Computed values

| Compound | Case | Functional | Remark | Result |
|---|---|---|---|---|
| rearranged variant of OH/a-InGaZnO₄ after 5.2 Br-for-OH substitutions per nm² | reaction OH(surface) + 1/2 Br2(g) → Br(surface) + 1/2 O2(g) + 1/2 H2(g), periodic surface cell, 1.16 nm² in area | rev-vdW-DF2//r2SCAN+rVV10 | not checked against measurements; a rebuilt layer, which a real surface needn't reach; one patch of a glass that a learned potential made | coverage-averaged reaction energy, 0 → this coverage 1.37 eV |
| V_O near the SiO₂/4H-SiC(112̄0) interface | 4.0 Å from interface 2 in a-SiO₂, coordinated by 2 Si | HSE06 hybrid DFT | one site in one model; a metastable level; not converged with the cell's size; this method missed its lab check; includes rebonding | 1D configuration coordinate offset ΔQ, charge states +1/0 16.8 amu^½ Å |
| pristine (101̄0) facet of hexagonal wurtzite ZnO | etch step HCl(g) → Cl (on 1 Zn) + H (on 1 O) (HCl splitting its H-Cl bond, starting over Zn and O), simulation box with 1.34 nm² in-plane area | r2SCAN+rVV10 | charges from the smooth valence density | overall Bader (AIM) charge on the atoms of gas-phase origin with the products adsorbed on the surface 0.02 e |
| freestanding (001)-oriented film of GeO₂ in the α-PbO₂ structure (Pbcn, 3 cation layers thick) | bare slab, Miller indices for a 4.3 × 5.3 × 4.8 Å cell | LDA on r2SCAN+rVV10 geometries | not checked against measurements; it may have no barrier to the lower form; only metastable | surface energy σ (mean of both faces) 1.81 J/m^2; E − E_bulk(rutile, P42/mnm) 955.9 meV per cation; absolute vacuum-level difference between the two surfaces 0.00 eV |